{"compound": "OH-terminated amorphous InGaZnO4 (6.9 OH nm⁻²)", "system": "band of the symmetric C-H stretch of CH2 bonded to C and Zn (one mode per cell) at the reacting site before the step O-H* + O-ZnEt* → (O)2Zn* + C2H6 (earlier: ZnEt2 binds at O-H and loses Et as C2H6), 1.2 nm² cell", "method": "rev-vdW-DF2", "remark": "not checked against measurements; one small patch, and a learned potential made the glass", "absolute IR intensity A per cell (E-field perpendicular to the surface) [km/mol]": 6.8}
{"compound": "SiO2(101) (α-cristobalite, 4.9 single silanols/nm²)", "system": "band of the O-H stretch of hydrogen-bonded OH bonded to Si (the higher in wavenumber of 2 such; one mode per cell) at the reacting site before the step Sn-O-H* + HfCl4 → Sn-O-HfCl3* + HCl (earlier: SnCl4 binds at O-H and loses Cl as HCl, then H2O replaces the grafted group's Cl with OH, releasing HCl (three times)), 1.6 nm² cell", "method": "rev-vdW-DF2", "remark": "not checked against measurements", "absolute IR intensity A per cell (E-field perpendicular to the surface) [km/mol]": 280}